DFT results

InGaZnO4 (amorphous, low density, 5.53 g/cm³), Zn atom (bonded to 5 O; 3.88 Å from the defect) at an O vacancy (charge +2; the missing O was bonded to 2 In, 1 Ga and 1 Zn; nearest metals Ga at 2.2 Å, In at 2.3 Å, In at 2.6 Å, Zn at 3.7 Å and Zn at 3.7 Å) | HSE06 on r2SCAN geometries (remark: such values missed their lab check; a learned potential made the glass; includes a lasting rearrangement of the glass) | C_Q(⁶⁷Zn): -22.1 MHz